{"formula": "reaction Mo(CH2CHCH2)Cp(CO)2* + O* → Mo(CH2CHCH2)Cp(CO)* + CO2* on Mo(321)", "xc": "rev-vdW-DF2", "remark": "this method missed its lab check; an adsorbate's ring lies on the surface, and has nearly left its metal; the barrier may be too low, as DFT didn't follow the whole path", "Ea relative to separately adsorbed reactants [eV]": 2.32}
{"formula": "reaction Ni(tmeda)Cl₂* + AlCl₃* → Ni(tmeda)Cl* + AlCl₄* on Al-terminated NiAl(100)", "case": "tmeda: tetramethylethylenediamine", "xc": "r2SCAN+rVV10//rev-vdW-DF2", "remark": "the same calculation in rev-vdW-DF2 missed its lab check", "Ea relative to separately adsorbed reactants [eV]": 0.28}
{"formula": "reaction HfF₄* + SiI₃* → HfF₃* + SiFI₃* on Si-terminated HfSi(210) (axes b < c < a)", "xc": "rev-vdW-DF2", "remark": "this method missed its lab check; an adsorbate has partly split; close to its periodic image, so may depend on the cell's size; a much lower path may exist; only an estimate, as no saddle converged; further bonds break past the saddle", "Ea relative to separately adsorbed reactants [eV]": 2.45}
{"formula": "the reaction Ta(CH3)3Cl2* + H* → Ta(CH3)3Cl* + HCl* on Si-terminated TaSi2(10-12) precovered with 13.8 H per nm²", "case": "1.53 nm² cell", "xc": "optB88-vdW//rev-vdW-DF2", "remark": "the same calculation in rev-vdW-DF2 missed its lab check on clean surfaces' barriers; the surface itself rearranges; the layer rearranges into a higher form than its reference, and a lower one may exist", "Ea relative to separately adsorbed reactants [eV]": 2.17}
{"formula": "reaction Ru(CH2CHCHCH2)(PhEt)* + O* → Ru(CH2CHCHCH2)* + cyclo[C(CH2CH3)CH(O)CHCHCHCH]* on Ru(10-15) precovered with 5.9 O per nm²", "case": "1.69 nm² cell, PhEt: ethylbenzene", "xc": "r2SCAN+rVV10//rev-vdW-DF2", "remark": "the same calculation in rev-vdW-DF2 missed its lab check on clean surfaces' barriers; the layer rearranges into a higher form than its reference, and a lower one may exist; the search may have missed a lower arrangement of the layer; only an estimate, as no saddle converged", "Ea relative to separately adsorbed reactants [eV]": 1.51}
{"formula": "the reaction WOF4* + Si* → WOF3* + SiF* on Si-terminated tetragonal WSi2(112) precovered with 12.9 O per nm²", "case": "1.24 nm² cell", "xc": "RPBE//rev-vdW-DF2", "remark": "the surface itself rearranges; it may split as it lands; the layer rearranges into a higher form than its reference, and a lower one may exist; the barrier may be too high, as the path starts above the reactants' lowest state; may include a further rebuilding of the surface", "Ea relative to separately adsorbed reactants [eV]": 2.67}
{"formula": "conversion of adsorbed CH₃OH and adsorbed fluorine into adsorbed CH₃O and adsorbed HF on Ir(100)", "xc": "RPBE//rev-vdW-DF2", "remark": "a lower minimum lies just before the saddle; the top lies below the separated reactants or products", "Ea relative to separately adsorbed reactants [eV]": -0.14}
{"formula": "RuF* + H* → Ru* + HF* over the Al/Ru-terminated RuAl (110) surface", "xc": "rev-vdW-DF2", "remark": "this method missed its lab check; the saddle is only one stage's, and another may be higher; DFT didn't follow the whole path", "Ea relative to separately adsorbed reactants [eV]": 1.67}